compound & symmetry & theory & remark & result \\
\hline
FeCo4Pt & P6/mmm & DFT (PBEsol) & - & lowest optical phonon at the zone centre (negative if imaginary) 99.76 cm⁻¹ \\
TaPd$_2$Ni & I4/mmm, no. 139 & DFT-LDA & - & lowest optical phonon at the zone centre (negative if imaginary) 141.2 cm⁻¹ \\
MgZnSSe & Pm, no. 6 & DFT (PBEsol) & - & lowest optical phonon at the zone centre (negative if imaginary) 58.68 cm⁻¹; mean electronic relative permittivity 5.496; long-wavelength refractive index (mean over directions) 2.344 \\
Li2BeSn & F-43m & DFT (PBEsol) & - & lowest optical phonon at the zone centre (negative if imaginary) 262.2 cm⁻¹ \\
Y$_6$AsS$_4$ & Cmcm, no. 63 & SevenNet-l3i5 (machine-learned potential) & - & lowest optical phonon at the zone centre (negative if imaginary) -28.47 cm⁻¹ \\
Na3LiAl4C4 & P-6m2 & PET-OMAD-S (machine-learned potential) & - & lowest optical phonon at the zone centre (negative if imaginary) -152.4 cm⁻¹ \\
Cs$_4$Ag$_2$AsBi & Amm2, no. 38 & MACE-MPA-0+D3(BJ) (machine-learned potential) & - & lowest optical phonon at the zone centre (negative if imaginary) 31.15 cm⁻¹ \\
Ba$_4$N$_2$S & Fd$\bar{3}$m, no. 227 & DFT (PBEsol) & - & lowest optical phonon at the zone centre (negative if imaginary) 33.23 cm⁻¹ \\
BaSi2 & P4332 & DFT (PBEsol) & - & lowest optical phonon at the zone centre (negative if imaginary) 56.11 cm⁻¹ \\
LaRuPb & P4/nmm, no. 129 & hybrid DFT (HSE06) & - & lowest optical phonon at the zone centre (negative if imaginary) 65.19 cm⁻¹ \\
Y2SeO6 & I-42m & MACE-MPA-0 (machine-learned potential) & - & lowest optical phonon at the zone centre (negative if imaginary) 51.89 cm⁻¹ \\
ZnCoSe2 & P-4m2 & rVV10 & not the ground state & lowest optical phonon at the zone centre (negative if imaginary) 68.12 cm⁻¹ \\